{"compound": "Ba₄CuPt₇", "space_group": "Cmm2, No. 35", "system": "pair in the close arrangement", "method": "hybrid DFT (HSE06)", "remark": "doubtful: it includes the strain energy of another functional's geometry", "pair interaction energy E_int (negative values indicate attraction) [eV]": 0.133}
{"compound": "Ta₄BiS₇", "space_group": "C2/m, No. 12", "system": "pair in the close arrangement", "method": "DFT (r2SCAN)", "remark": "doubtful: it includes the strain energy of another functional's geometry", "pair interaction energy E_int (negative values indicate attraction) [eV]": -0.089}
{"compound": "Mn₈Al₇As", "space_group": "Cmmm, No. 65", "system": "middle impurity pair", "method": "hybrid DFT (HSE06)", "remark": "doubtful: it includes the strain energy of another functional's geometry", "pair interaction energy E_int (negative values indicate attraction) [eV]": -0.005}
{"compound": "Mg₆Cd₉Bi₂Se₁₃", "space_group": "P1, No. 1", "system": "pair in the close arrangement", "method": "DFT-PBEsol", "remark": "doubtful: the reference from which the result counts may be unsound", "pair interaction energy E_int (negative values indicate attraction) [eV]": -1.027}
{"compound": "Mg₂FeCu₇In₂", "space_group": "P2₁, No. 4", "system": "middle impurity pair", "method": "DFT (r2SCAN)", "remark": "doubtful", "pair interaction energy E_int (negative values indicate attraction) [eV]": -0.052}
{"compound": "Cs₄LiNi₅S₈", "space_group": "P1, No. 1", "system": "middle impurity pair", "method": "DFT (r2SCAN)", "pair interaction energy E_int (negative values indicate attraction) [eV]": -0.006}
{"compound": "Mg₆W₃O₁₄N", "space_group": "Cm, No. 8", "system": "middle impurity pair", "method": "vdW-DF2", "remark": "doubtful: it includes the strain energy of another functional's geometry", "pair interaction energy E_int (negative values indicate attraction) [eV]": -0.563}
{"compound": "Y2Pd6PS7", "space_group": "Cm", "system": "close pair", "method": "hybrid DFT (HSE06)", "remark": "doubtful: it includes the strain energy of another functional's geometry", "pair interaction energy E_int (negative values indicate attraction) [eV]": -0.009}
{"compound": "Be₃Cd₁₂As₂Se₁₃", "space_group": "I4̄, No. 82", "system": "long dopant–dopant distance", "method": "OFR2", "remark": "doubtful: it includes the strain energy of another functional's geometry", "pair interaction energy E_int (negative values indicate attraction) [eV]": -0.085}
{"compound": "Sc₈TiC₆", "space_group": "P1, No. 1", "system": "long dopant–dopant distance", "method": "DFT (r2SCAN)", "remark": "doubtful: it includes the strain energy of another functional's geometry", "pair interaction energy E_int (negative values indicate attraction) [eV]": -0.050}
{"compound": "Y₃Ag₃Al₇Ge", "space_group": "P1̄, No. 2", "system": "middle impurity pair", "method": "PET-MAD-S 1.6 (machine-learned potential)", "pair interaction energy E_int (negative values indicate attraction) [eV]": 0.024}
{"compound": "Sn₂Ge₂AsO₇", "space_group": "Cm, No. 8", "system": "middle impurity pair", "method": "PBEsol+D3", "remark": "doubtful: it includes the strain energy of another functional's geometry", "pair interaction energy E_int (negative values indicate attraction) [eV]": -1.837}
{"compound": "HfPb₅O₈", "space_group": "P4̄b2, No. 117", "system": "long dopant–dopant distance", "method": "r2SCAN+rVV10+SOC", "remark": "doubtful: it includes the strain energy of another functional's geometry", "pair interaction energy E_int (negative values indicate attraction) [eV]": -0.040}
{"compound": "Fe₁₁Ni₂Co₂Pt", "space_group": "Pmmm, No. 47", "system": "long dopant–dopant distance", "method": "PET-OMat-S (machine-learned potential)", "pair interaction energy E_int (negative values indicate attraction) [eV]": 0.021}
{"compound": "Be₈PO₇", "space_group": "Cm, No. 8", "system": "pair in the close arrangement", "method": "DFT-PBEsol", "pair interaction energy E_int (negative values indicate attraction) [eV]": -4.612}
{"compound": "Cd₄Zn₃SeS₆", "space_group": "C2, No. 5", "system": "long dopant–dopant distance", "method": "r2SCAN+SOC", "remark": "doubtful: it includes the strain energy of another functional's geometry", "pair interaction energy E_int (negative values indicate attraction) [eV]": -0.017}